clean NiSi(010) surface (indexed in Pnma with b as the shortest axis), Br atom (in Br3Ti; bonded to Ti, and to Ni of the surface; one of 2 alike) of reacted TiBr4 (split into Br3Ti (on Ni and Si) and Br (on Si)), coverage 0.89 per nm²
functional: PBEsol ΔSCF on r²SCAN+rVV10 geometries
remark: not checked against measurements; the thin slab distorts; the surface is metastable, as it has a lower form; other products may be lower
ΔBE(Br 3d5/2) vs. Br bonded to Ti in TiBr$_4$(g) (adsorbate-free surface work function Φ added): -2.30 eV

β-Si3N4(0001) with 6.0 Si-H and 6.0 NH per nm², Br atom (no bond to the surface; accepting 3 H bonds from N) of reacted HBr (split into Br (with no bond to the surface) and H (on N)), coverage 0.67 per nm²
functional: PBEsol ΔSCF on r²SCAN+rVV10 geometries
remark: not checked against measurements; other products may be lower
Br 3d5/2 binding energy minus that of Br bonded to H in gaseous HBr: -5.72 eV